DFT results

| compound | space group | system | functional | remark | result |
|---|---|---|---|---|---|
| rhombohedral silver scandium aluminum oxide Ag₂ScAlO₄ | R-3m | - | LDA+U | doubtful | directionally averaged hole effective mass (harmonic mean) 1.107 mₑ |
| monoclinic lead fluoride PbF₄ | C2/c | - | r2SCAN | doubtful | directionally averaged hole effective mass (harmonic mean) 2.777 mₑ |
| triclinic ordered Au₂Si₀.₂₅Ge₀.₇₅S₃ | P1 | on the lattice of Ag8SiGe3S12 | PBEsol | - | directionally averaged hole effective mass (harmonic mean) 0.930 mₑ |
| tetragonal sodium bismuth tin oxide NaBiSn₂O₆ | P4/mmm | - | r2SCAN+rVV10 | doubtful | directionally averaged hole effective mass (harmonic mean) 1.565 mₑ |
| ZrHf3Se8 | R-3m | - | rev-vdW-DF2 | doubtful: the gap is so narrow that the bands may be inverted | directionally averaged hole effective mass (harmonic mean) 0.243 mₑ |
| rhombohedral strontium bismuth lead oxide SrBi₂PbO₆ | R3 | - | r2SCAN | - | directionally averaged hole effective mass (harmonic mean) 6.395 mₑ; median photon energy of the optical transitions 5.848 eV |
| cubic lanthanum lithium antimonide La₃Li₃Sb₄ | I-43d | - | PBEsol | - | directionally averaged hole effective mass (harmonic mean) 0.468 mₑ |
| cubic Sr₂NF | Fd-3m | - | r2SCAN+D3(BJ) | doubtful | directionally averaged hole effective mass (harmonic mean) 5.575 mₑ |